When the band of the O-H stretch of hydrogen-bonded OH bonded to two Zn (one mode per cell) at the reacting site after the step O-H* + AlMe3 → O-AlMe2* + CH4 on amorphous InGaZnO₄ surface carrying 6.9 × 10¹⁴ OH/cm² (1.2 nm² surface cell) is calculated with rev-vdW-DF2 (remark: such values missed their lab check in r2SCAN+rVV10; one small patch, and a learned potential made the glass; the product may have lower forms), the harmonic wavenumber is 3361 cm-1. When the Y_{Ca} defect in CaF₂ (space group Fm-3m) (N↑ − N↓ equivalent to 0 μB at q = +1 and 1 μB at q = 0) is calculated with DD-r²SCAN (remark: one charge is never the lowest (negative U); from an extrapolated curve; such barriers missed their lab check, and real ones can be far lower), the classical capture barrier from the configuration-coordinate curves (electron capture at charge +1) is 0.01 eV and the Marcus capture barrier (electron capture at charge +1) is 0.02 eV. When a Si dangling bond (backed by two Si and one O) (charge +1; 1.0 Å into the Si from the Si/SiO2 interface at the channel's lower face; nearest its centre are Si at 0.0 Å, O at 1.6 Å and Si at 2.3 Å) in a stack of ZrO₂/SiO₂/Si(001) is calculated with PBEsol on HSE06 geometries (remark: atoms' shifts narrowly missed their lab check; one small model of the interface), the initial-state Si 2p binding-energy shift caused by the defect (one atom 0.0 Å from the defect's centre) is 1.32 eV, the initial-state O 1s binding-energy shift caused by the defect (one atom 1.6 Å from the defect's centre) is 0.93 eV, the initial-state Si 2p binding-energy shift caused by the defect (mean over 2 atoms 2.3 Å from the defect's centre) is 0.61 eV, the initial-state Si 2p binding-energy shift caused by the defect (one atom 3.0 Å from the defect's centre) is 0.42 eV, the initial-state Si 2p binding-energy shift caused by the defect (one atom 3.2 Å from the defect's centre) is 0.49 eV and the initial-state Si 2p binding-energy shift caused by the defect (one atom 3.4 Å from the defect's centre) is 0.39 eV. When dissociation of Ir(acac)(CO)₂* into Ir(CO)₂* and acac* on Ir(111) holding 23.0 B adatoms per nm² (1.61 nm² cell, acac: acetylacetonate) is calculated with rev-vdW-DF2 (remark: this method missed its lab check on clean surfaces' barriers; the layer has a lower arrangement that the search missed; the search may have missed a lower arrangement of the layer; DFT didn't follow the whole path), the activation barrier from the adsorbed reactant is 0.69 eV, the energy of the transition state relative to the gas-phase reactant is -1.94 eV and the energy of the transition state less that on the clean surface, both relative to the gas is -0.12 eV. We ran PBEsol on Fe4 cluster adsorbed on clean RuAl(110) (lowest in energy among the heaped or upright isomers) and found that its shortest Fe-Fe distance within the cluster is 2.27 Å, its shortest distance to a surface Ru atom is 2.35 Å, its net Bader charge on the cluster is -0.08 e, its net Hirshfeld spin moment on the cluster is 11.1 μB and its adhesion energy against the free cluster frozen in this shape (positive if bound) is 8.79 eV. We ran r²SCAN with half a core hole on an O atom (neighbours Ga at 1.82 Å (which has 5 O), Ga at 1.89 Å (5 O), Ga at 1.92 Å (5 O)) in amorphous oxide of In and Ga in the atomic ratio 1:5 (quenched structure 7, no defects, broadening of 1 eV, energy axis shifted so the ZnO peak matches experiment) (remark: not checked against measurements; a learned potential made the glass) and found that its peak cross-section of the O K-edge absorption (1st of 3 peaks) is 0.82 Mb, its peak cross-section of the O K-edge absorption (2nd of 3 peaks) is 0.90 Mb and its peak cross-section of the O K-edge absorption (3rd of 3 peaks) is 0.99 Mb. We ran rev-vdW-DF2 on CHC adsorbed on Al/Cu-terminated θ-CuAl₂ (101) slab (remark: this method missed its lab check) and found that its formation energy (against CH4(g) and H2(g)) is 3.43 eV. When Os on Ti's site in tetragonal SrTiO3 (space group I4/mcm) (charge -1, spin 1/2, about C4h symmetry, nucleus: Ti with 6 O at 1.90 to 1.99 Å, 3.89 Å from the atom with the most spin, mean of 4 alike) is calculated with PBEsol on HSE06 geometries (remark: not checked against measurements; some of the distortion may be the host's own), the quadrupole coupling eQVzz/h of ⁴⁷Ti is 3.49 MHz. We ran r²SCAN ΔSCF on HSE06 geometries on a Si atom (bonded to 4 Si at 2.35 to 2.42 Å; 1.3 Å from the defect's centre; 0.5 Å into the Si0.75Ge0.25 from the interface) at an O vacancy (charge 0; 0.6 Å into the amorphous SiO2 from the interface) in a stack of SiO₂/Si₀.₇₅Ge₀.₂₅(110) strained to Si (remark: atoms' shifts narrowly missed their lab check; one small model of the interface; the frozen core made Si's shifts 12% too large in test molecules) and found that its core-level Si 2p binding-energy shift (relative to the same atom without the defect) is -0.67 eV. When the reactant complex of the gas-phase protolysis Ti(N(CH3)2)3Cp + HCOOH → Ti(N(CH3)2)3(HCOO) + CpH (spin multiplicity 1) is calculated with ωB97X-D3(BJ), the H-C distance (bond that the reaction forms) is 2.91 Å and the H-C Mayer bond order (bond that the reaction forms) is 0.00. We ran r²SCAN+rVV10 on a bilayer of MoSiGeN4 (N-Si-N-Mo-N-Ge-N from the bottom) on MoSi2N4 with its upper layer shifted 1/6 of the cell's long diagonal from AbBcBbA AcCbCcA stacking (sites lettered from the bottom, anions in capitals, strained to a common lattice, AbBcBbA BaAcAaB is at 1/3) (remark: not checked against measurements) and found that its energy relative to AbBcBbA BaAcAaB stacking is 56.05 meV per unit cell, its interlayer spacing between the facing atomic planes is 3.223 Å and its electrostatic potential step (vacuum above minus below) is -581.2 mV. When Zn substituting for In, with H added, near the a-HfO₂/a-In₂O₃ interface (within non-crystalline In₂O₃, 3.1 Å from interface no. 1) is calculated with HSE06 (remark: one site in one model; its depth differs with its charge), the net spin moment (charge state 0) is 0.00 μB.